Computed values

harmonic transition-state theory on optB88-vdW//rev-vdW-DF2 gives the surface step RhCl(PF₃)₂* + Si* → Rh(PF₃)₂* + SiCl* on the (211) face of rhodium (remark: the same calculation in rev-vdW-DF2 missed its lab check on barriers; a bond is so stretched that an adsorbate may be little more than its pieces; a lower path, on which other bonds change too, may exist; the barrier may be far too high, as the path may not begin at the reactant's lowest pose) a log10(k$_{f}$/s⁻¹) at 200 °C, per site at unit coverages of -3.6, a log10(k$_{f}$/s⁻¹) at 300 °C, per site at unit coverages of -0.8 and a log10(k$_{f}$/s⁻¹) at 400 °C, per site at unit coverages of 1.2.